According to harmonic transition-state theory on r²SCAN+rVV10//rev-vdW-DF2, Cl transfer from TiCpCl3* to AlCl3* to form TiCpCl2* and AlCl4* on Al-terminated Al3Ti(110) (remark: the same calculation in rev-vdW-DF2 missed its lab check on barriers; may include the slab's own magnetism; a lower path, on which other bonds change too, may exist) has a log10 of the forward rate constant in s⁻¹ (200 °C, per site at unit coverages) of 4.6, a log10 of the forward rate constant in s⁻¹ (300 °C, per site at unit coverages) of 5.8, a log10 of the forward rate constant in s⁻¹ (400 °C, per site at unit coverages) of 6.6 and a log10 of the backward rate constant in s⁻¹ (300 °C, per site at unit coverages) of 2.6.
At the DFT (r2SCAN) level, an O atom (bonded to 1 In, 1 Ga and 2 Zn at 1.83 to 2.50 Å) in amorphous phase of InGaZnO4 (270 K/ps quench) (defect-free, melt-quenched sample 7) (remark: such values missed their lab check; a learned potential made the glass) shows a quadrupole coupling C_Q of ¹⁷O of -3.54 MHz and a field-gradient asymmetry η of 0.16.
At the r²SCAN-D4//ωB97X-D3(BJ) level, gaseous SiH2(py) (name: dihydrido(pyridine)silicon) (remark: not checked against measurements) shows a vertical ionization energy of 6.87 eV, an adiabatic ionization energy of 6.31 eV, a vertical electron affinity of 0.42 eV, an adiabatic electron affinity of 0.81 eV and an anion vertical detachment energy of 1.10 eV.
At the rev-vdW-DF2//r²SCAN+rVV10 level, the etch step (*Si)2(*SiH)SiF + HF(g) + H2O(g) → (*Si)(*SiH)SiF2 + *SiH + H2O(g) (HF breaking the Si-Si back bond, with H2O as the proton's relay; biaxially strained by +2%) on (2×1)-reconstructed Si(100) surface with each dimer atom capped by a single H (1.23 nm² surface cell) (remark: not checked against measurements) shows a co-adsorption energy of both molecules before reaction (negative if bound) of -0.89 eV, a reaction energy (from the separated reactants to the separated products) of -0.81 eV, a reaction energy (from the separated reactants to the adsorbed products, before desorption) of -1.16 eV and a desorption energy of the gaseous product of 0.36 eV.
According to r²SCAN-D4//PBE0-D3(BJ), the gas-phase reaction AlMe2(StBu) → AlMe2(SH) + Me2C=CH2 (remark: not checked against measurements) has a reaction enthalpy at 298 K of 63.4 kJ/mol.
At the harmonic transition-state theory on r²SCAN+rVV10//rev-vdW-DF2 level, the elementary step CH3CH2OH* → CH2CH2OH* + H* on EtCp-covered Ru(0001) (1.9 EtCp nm⁻²) (surface cell area 1.59 nm²) (remark: the same calculation in rev-vdW-DF2 missed its lab check on clean surfaces' barriers; any barrier to entering the layer is left out) shows a log10 of the reaction probability per collision from the gas (300 °C, if the layer doesn't block it) of -3.9.
According to PBE0-D3(BJ), the gas-phase reaction Mo(NEtMe)5 → MoH(NEtMe)4 + MeN=CHMe (remark: not checked against measurements) has a reaction enthalpy at 298 K of 102.4 kJ/mol and a reaction entropy at 298 K and 1 bar of 201 J/(mol K).
According to r²SCAN+rVV10, acetic acid adsorbed on bare Ti(0001) (coverage 0.84 per nm², reacted: split into C2H3O (on Ti) and OH (on Ti), 1 C-O bond opened) (remark: this method missed its lab check; the slab's magnetism is unchecked; the slab's magnetism is probably much exaggerated; other products may be lower) has a reactive adsorption energy from the gas (negative if exothermic) of -6.10 eV.
According to DFT (r2SCAN), V_Si-mediated P_Si diffusion in 4H-SiC in P63mc (path: the lowest for long-range travel within one plane, charge +1) (remark: a change of spin could lower the barrier; a rival form or path lies close; not checked against measurements) has a migration volume (positive if pressure raises the barrier) of 12.5 Å³, a slope of the migration barrier with tensile biaxial strain in the (001) plane of -182 meV/%, a slope of the migration barrier with tensile strain under uniaxial stress along [100] (minimum over orientations) of -132 meV/% and a slope of the migration barrier with tensile strain under uniaxial stress along [100] (maximum over orientations) of 45 meV/%.
At the HSE06-D3//r²SCAN+rVV10 level, AlCl3 adsorbed on AlN(10-10), with one F on each top Al and one H on each top N (coverage 1.08 per nm², intact) (remark: not checked against measurements; counts from the monomer, though the vapour can be largely dimers) shows an adsorption energy (negative if bound) of -1.47 eV.
At the ωB97M-V without VV10//ωB97X-D3(BJ) level, gaseous Si(CF3)F2 (name: difluoro(trifluoromethyl)silicon) shows a dipole moment of 1.54 D.
According to PBE0-D3(BJ)//ωB97X-D3(BJ), the VCl + Cl⁺ + 2e⁻ channel in the electron ionization of gas-phase VCl2 (remark: not checked against measurements) has a thermochemical threshold energy at 0 K of 17.68 eV.
According to ωB97M-V//ωB97X-D3(BJ), gaseous Ta(NH2)2 (name: diamidotantalum) has a Ta 6s share of the orbital emptied by vertical ionization of 60 %, a Ta 5d share of the orbital emptied by vertical ionization of 34 % and a root-mean-square radius of the orbital emptied by vertical ionization of 1.8 Å.
At the TASK on r²SCAN geometries level, bulk Si (Fd-3m) containing B_Si defects at a site fraction of 1.85% (9.2×10²⁰ cm⁻³) (periodic charge-neutral doping, pristine r2SCAN lattice constants, SOC not included) (remark: not checked against measurements) shows a number of free holes per dopant of 1.
According to r²SCAN+rVV10, the reaction Si-N + H2O → Si-OH + H-N of one molecule with one Si-N bond in Si-rich a-SiN:H with 13 at.% H (Si52N56H16 model) (at one 1.75 Å bond picked for a low transition state, with the attacked Si bonded to 3 N and 1 Si, and the leaving N to 1 H and 2 Si at angles of 109° and 123° to the bond) (remark: barely checked against measurements; the glass is a bond-switching model; probably about 0.2 eV too low, to judge by coupled cluster on molecules; the attacked bond doesn't fully break) has a transition-state energy (relative to the free gas and the empty glass) of -0.03 eV and an activation barrier (from the molecule's lowest state beside the bond) of 0.55 eV.
At the DFT-PBEsol level, a free-standing 0.55 nm diameter [100] nanowire of cubic CoAl in Pm-3m (longitudinal transport at 300 K, one 6-atom Al3Co3 unit per period) (remark: not checked against measurements; its moments gain little, and may vanish with more k-points) shows a ballistic conductance (Fermi level shifted by -0.2 eV) of 4.89 G₀, a ballistic conductance (Fermi level shifted by -0.1 eV) of 3.92 G₀, a ballistic conductance (Fermi level shifted by +0.1 eV) of 3.52 G₀ and a ballistic conductance (Fermi level shifted by +0.2 eV) of 3.85 G₀.